Crystal	Symmetry	System	Method	Remark	Result
polar o-ZrO2 co-doped on the cation sublattice with In (6.25%) and Nb (6.25%)	-	stress-free, one quasi-random Zr28In2Nb2O64 cell, lowest unconstrained path found for polarization reversal in 32 formula units	PBEsol	not checked against measurements; its saddle is one of uniform reversal	switching barrier 35.8 meV per formula unit
bare Mo(110)	-	reaction AlEt3 → C6H14Al* + H* (by C-H scission; AlEt3 = triethylaluminium), 1.12 nm² cell, gas at 10 Pa	transition-state theory on optB88-vdW//r2SCAN+rVV10	r2SCAN+rVV10 missed its lab check on sticking probabilities; a lower path may exist; with estimated vibrations	Arrhenius activation energy of the reaction from the adsorbed state (250 °C) 0.41 eV; log10 of the rate constant of the reaction from the adsorbed state in s⁻¹ (250 °C) 9.1; log10 of the reverse rate constant in s⁻¹ (250 °C) 0.2; log10 of the reaction probability per collision (250 °C) 0.0
CHCHCHCHCH on the mixed nickel/silicon-terminated NiSi (111) surface	-	-	rev-vdW-DF2	-	net Bader charge on the adsorbate -2.72 e; work function change on adsorption (one adsorbate per 1.16 nm²) -0.48 eV; highest harmonic wavenumber of the adsorbate 3043 cm-1
Ru	P63/mmc	under a constant hydrostatic pressure of 8 GPa, in tension along [2-1-10], other stresses relaxed, stress and strain counted from the hydrostatic state	r2SCAN	-	transverse strain (along [0001], at 1% tensile strain) -0.2 %; transverse strain (along [0001], at 2.5% tensile strain) -0.5 %; transverse strain (along [0001], at 5% tensile strain) -1.0 %; transverse strain (along [0001], at 7.5% tensile strain) -1.6 %; transverse strain (along [0001], at 10% tensile strain) -2.2 %; transverse strain (along [0001], at 12.5% tensile strain) -2.9 %
H-terminated Si(001)-(2×1)	-	reaction Ge (second layer) + Si (top layer) → Ge (top layer) + Si (second layer) (direct exchange between the top two layers; the two bonded atoms swap places directly, with no adatom or vacancy to help), 2.36 nm² cell	r2SCAN+rVV10	a bare dimer is flat rather than buckled in some state	zero-point correction to the activation barrier -0.09 eV; zero-point correction to the reaction energy -0.01 eV
InGaZnO4 in the amorphous state	-	Zn atom (bonded to 4 O; to 5 O without the defect; 2.14 Å from the defect) at an O vacancy (charge +2; the missing O was bonded to 2 In and 1 Zn; nearest metals Zn at 2.1 Å, In at 2.2 Å, In at 2.4 Å, Ga at 3.1 Å and Ga at 3.4 Å)	r2SCAN	not checked against measurements; a learned potential made the glass; without the cell's charged background, about 0.2 eV higher per unit of positive charge; with the core hole its sign may differ	initial-state Zn 1s binding-energy shift (relative to its element's mean in the defect-free film) 0.23 eV; initial-state Zn 1s binding-energy shift (relative to the same atom without the defect) 0.67 eV
monoclinic Ga2O3	-	rhenium-for-gallium substitution, in its lowest form at each charge	HSE06	the supercell may bias an open shell's anisotropy; not checked against measurements	change in formation energy at a hydrostatic volume change of -1.5% (charge +2, Fermi level at the valence band top) 76 meV; change in formation energy at a hydrostatic volume change of +1.5% (charge +2, Fermi level at the valence band top) -76 meV; change in formation energy at -2% biaxial strain in the (001) plane (charge +2, Fermi level at the valence band top) 105 meV; change in formation energy at +2% biaxial strain in the (001) plane (charge +2, Fermi level at the valence band top) 58 meV; change in formation energy at -1% strain under uniaxial stress along [100] (charge +2, Fermi level at the valence band top) -13 meV; change in formation energy at +1% strain under uniaxial stress along [100] (charge +2, Fermi level at the valence band top) 15 meV
the gas-phase dissociation InCl2Br → InCl2 + Br	-	-	CCSD(T)//ωB97X-D3(BJ)	not checked against measurements	bond dissociation energy at 0 K 3.19 eV